First-principles data

formula, space group, case, method, WF [eV]
NiAs-type titanium monoantimonide(11-24), -, -, PBEsol, 4.10
monoclinic N2O3Zr8(100), C2/m, -, r2SCAN, 4.04
Mg2Ni3Si Laves phase(01-12), -, spin-paired calculation, r2SCAN+rVV10, 4.26
trigonal Al4CN3Ti8(01-12), P-3m1, -, r2SCAN, 3.84
TbMgGa3, I-4m2, (112) surface, r2SCAN, 3.94
antiperovskite Sc3InC, Pm-3m, (310) surface, r2SCAN+rVV10, 3.26
tetragonal GaPdZr4(211), P4/mcc, -, r2SCAN, 3.99
Sc2VIr5B2, P4/mbm, (311) surface, r2SCAN, 4.42
orthorhombic B3FeMn(170), Cmcm, -, r2SCAN, 4.81
Mo3N2, R-3m, (10-11) surface, PBEsol, 4.63
rhombohedral CrO2Sn(0001), R-3m, -, r2SCAN, 3.14
cubic CGe2Nb4(100), Fd-3m, -, r2SCAN, 3.22